crystal; system; functional; remark; result
elementary step *HN(CH₃)₂ → *N(CH₃)₂ + *H over Sc/Si-terminated ScSi(010) (lattice parameters ordered c < a < b); -; r2SCAN+rVV10//rev-vdW-DF2; the same calculation in rev-vdW-DF2 missed its lab check; "activation barrier from the adsorbed reactant 0.97 eV; energy of the transition state relative to the gas-phase reactant -0.26 eV"
reaction Al(N(CH3)2)* → Al* + N(CH3)2* on Al/Rh-terminated RhAl(110) precovered with 15.8 Al per nm²; simulation cell of 1.01 nm² in the surface plane; harmonic transition-state theory on RPBE//rev-vdW-DF2; the surface itself rearranges; "log10 of the forward rate constant in s⁻¹ (200 °C) 9.4; log10 of the forward rate constant in s⁻¹ (300 °C) 10.1; log10 of the forward rate constant in s⁻¹ (400 °C) 10.6; log10 of the backward rate constant in s⁻¹ (300 °C, per site at unit coverages) 13.1"
the gas-phase addition MoO2(acac)2 + SiH2Cl2 → MoO(SiH2ClO)(acac)2Cl; acac: acetylacetonate; transition-state theory with Eckart tunneling on ωB97M-V//ωB97X-D3(BJ); "not checked against measurements; part of the path wasn't followed, so the barrier may be higher; may be far slower at low pressure"; "log10 of the reaction probability per collision (100 °C, high-pressure limit) -13.8; log10 of the reaction probability per collision (200 °C, high-pressure limit) -12.4; log10 of the reaction probability per collision (300 °C, high-pressure limit) -11.4; log10 of the reaction probability per collision (400 °C, high-pressure limit) -10.7"
aqueous equilibrium [WO₃(OH)]⁻ + C₆H₅NO₂ ⇌ [WO₂(C₆H₄NO₂)(OH)₂]⁻; ligand, in any protonation state: picolinate; ωB97M-V/SMD//B3LYP-D4 with 12 explicit outer waters; not checked against measurements, and ωB97M-V/SMD's mean absolute error on binding constants is 2.5 log units; "log10 of the equilibrium constant at 25 °C 4.1; standard Gibbs energy of reaction at 25 °C -23.6 kJ/mol"
diffusion of the pair of substitutional Ta and a vacancy on Al sites along the Σ5 (310)[001] symmetric tilt grain boundary in CsCl-type IrAl; -; RPBE; not checked against measurements; "migration barrier (along [001]) 2.77 eV; migration barrier (along [1-30]) 4.81 eV; migration barrier in the easiest direction minus the bulk's -1.14 eV; migration barrier in the easiest direction minus the bulk's, plus the segregation energy -2.17 eV"
4H-SiC; Al–B defect pair (AlSi–BC), 4H polytype, charge -1, spin 1/2, on the hexagonal site of Si and the quasi-cubic site of C, about Cs symmetry, nucleus: C with 4 Si at 1.88 to 1.90 Å, 2.99 Å from the atom with the most spin; r2SCAN on HSE06 geometries; in a test radical the isotropic part was over 25% off the all-electron value; "isotropic ¹³C hyperfine coupling a 17.1 MHz; axial ¹³C hyperfine coupling b (A∥ = a + 2b) 4.18 MHz"
unsupported (211) nanosheet comprising 5 cationic layers of antipolar Pbca-Hf₀.₅Zr₀.₅O₂; indexed using lattice parameters 10.0, 5.2 and 5.1 Å, alternating planes of hafnium and zirconium, uptake of 8 H₂O per 90 Å² cell on each face; PBEsol on r2SCAN+rVV10 geometries; not checked against measurements; energy relative to the bulk monoclinic (P21/c) phase and free H2O at 0 K -64.0 meV per cation
α-cristobalite SiO2(101) with 4.9 single silanols per nm²; "band of the O-H stretch of weakly hydrogen-bonded OH bonded to Si (the lower in wavenumber of 2 such; 2 modes per cell) at the reacting site after the step Zn-O-H* + HfCl4 → Zn-O-HfCl3* + HCl (earlier: ZnMe2 binds at O-H and loses Me as CH4, then H2O replaces the grafted group's Me with OH, releasing CH4), 1.6 nm² cell"; rev-vdW-DF2; "such values missed their lab check in r2SCAN+rVV10; the product may have lower forms"; harmonic wavenumber (intensity-weighted mean) 3550 cm-1